DFT results

Compound	Space group	System	Method	Largest lasting moment of a d shell in the paramagnet [μB]	Largest instantaneous moment of a d shell [μB]
MgSc₂MnO₆	R-3	(11-20) facet, film thickness 7.9 Å	PBEsol+DMFT	2.951	3.142
FeCo₂	C2/m	(110) facet, film thickness 6.8 Å	PBEsol+DMFT	2.527	2.757